Calculated properties

formula & symmetry & functional & shear modulus [GPa] & Young's modulus [GPa] \\
\hline
SrBi2O4 & C2/c & r²SCAN+U & 17 & 42 \\
Mg2PBr & R-3m & r2SCAN & 19 & 52 \\
Cs5BaPd9Se12 & Cmme & r2SCAN & 9 & 24 \\
Sc3Zr7W2N12 & C2/m & r2SCAN & 155 & 389 \\